DFT results

Pb2SnSTe2 (space group P3m1), at 3 GPa by CHGNet 0.3.0 (machine-learned potential) (remark: without LO-TO splitting) => highest zone-center phonon frequency 133 cm-1